rhombohedral NaCaCdInBr6 [R3]
functional: r2SCAN
density: 3.987 g/cm³
mean distance to the nearest neighbour: 2.864 Å
lattice constant a: 7.585 Å
lattice constant c: 19.31 Å
mean distance from Ca to its 6 nearest neighbours: 2.892 Å
mean distance from Cd to its 6 nearest neighbours: 2.796 Å

tetragonal ordered Zr1.5Hf0.5Cu [P4/mmm]
functional: r2SCAN
density: 8.405 g/cm³
mean distance to the nearest neighbour: 2.884 Å
lattice constant a: 3.191 Å
lattice constant c: 11.24 Å
mean distance from the Zr site to its first shell of neighbours: 3.026 Å

trigonal ordered In1.5Al1.5NSb2 [P3m1]
functional: r2SCAN
density: 5.164 g/cm³
mean distance to the nearest neighbour: 2.395 Å
lattice constant a: 4.107 Å
lattice constant c: 20.70 Å
mean distance from the N site to its 4 nearest neighbours: 2.311 Å

monoclinic ordered Zn0.75Cd0.25Se0.25S0.5Te0.25 [Cm]
functional: HSE06
density: 4.949 g/cm³
mean distance to the nearest neighbour: 2.421 Å
lattice constant a: 15.16 Å
lattice constant b: 4.088 Å
lattice constant c: 7.093 Å
β of the conventional cell: 117.9 °

tetragonal ZrAg4 [I4/m]
functional: r2SCAN
density: 9.663 g/cm³
mean distance to the nearest neighbour: 2.913 Å
mean distance from Zr to its 12 nearest neighbours: 2.938 Å

rhombohedral In2Ga3N3Bi2 [R3m]
functional: r2SCAN
density: 7.787 g/cm³
mean distance to the nearest neighbour: 2.299 Å
lattice constant a: 3.297 Å
lattice constant c: 61.06 Å
mean distance from the N site to its 4 nearest neighbours: 2.032 Å

ScIr2Ga [Fm-3m]
functional: PBEsol
density: 14.02 g/cm³
mean distance to the nearest neighbour: 2.677 Å
lattice constant a: 6.183 Å
mean distance from the Sc site to its 8 nearest neighbours: 2.677 Å

TaTiC2 [P-6m2]
functional: r2SCAN
density: 9.587 g/cm³
mean distance to the nearest neighbour: 2.164 Å
lattice constant a: 4.892 Å
lattice constant c: 6.339 Å
mean distance from the Ti site to its 6 nearest neighbours: 2.114 Å

tetragonal ordered In0.5Ga0.125Al0.375P [I-4m2]
functional: r2SCAN
density: 3.879 g/cm³
mean distance to the nearest neighbour: 2.426 Å
lattice constant a: 8.025 Å
lattice constant c: 11.40 Å
mean distance from the P site to its 4 nearest neighbours: 2.463 Å

rhombohedral LaPdZn2 [R3m]
functional: r2SCAN
density: 7.359 g/cm³
mean distance to the nearest neighbour: 2.686 Å
lattice constant a: 4.439 Å
lattice constant c: 14.92 Å
mean distance from the Zn site to its first shell of neighbours: 2.804 Å

orthorhombic Sc6Ir3NiPd2 [Cmmm]
functional: r2SCAN
density: 9.172 g/cm³
mean distance to the nearest neighbour: 2.777 Å
lattice constant a: 4.503 Å
lattice constant b: 13.50 Å
lattice constant c: 6.659 Å
mean distance from Pd to its 14 nearest neighbours: 2.997 Å

orthorhombic TiAl [Pnma]
functional: r2SCAN
density: 3.872 g/cm³
mean distance to the nearest neighbour: 2.728 Å
lattice constant a: 5.236 Å
lattice constant b: 4.496 Å
lattice constant c: 5.454 Å
shortest distance from Al to another atom: 2.728 Å
experimental value: TiAl (P4/mmm): density 3.9 g/cm³

tetragonal ordered Hf1.5Ti0.5CN [P4/mmm]
functional: r2SCAN
density: 11.43 g/cm³
mean distance to the nearest neighbour: 2.227 Å
lattice constant a: 3.191 Å
lattice constant c: 9.066 Å
mean distance from the Ti site to its 6 nearest neighbours: 2.249 Å

orthorhombic BeCd4SSe4 [Imm2]
functional: r2SCAN
density: 5.253 g/cm³
mean distance to the nearest neighbour: 2.521 Å
lattice constant a: 4.089 Å
lattice constant b: 4.127 Å
lattice constant c: 30.22 Å
mean distance from the Be site to its 4 nearest neighbours: 2.304 Å

Ca2CdH6 [Fm-3m]
functional: r2SCAN
density: 3.258 g/cm³
mean distance to the nearest neighbour: 2.099 Å
lattice constant a: 7.398 Å
mean distance from the Ca site to its 12 nearest neighbours: 2.618 Å

K2MoF5 [P4/mmm]
functional: HSE06
remark: not the ground state
density: 2.846 g/cm³
lattice constant a: 6.205 Å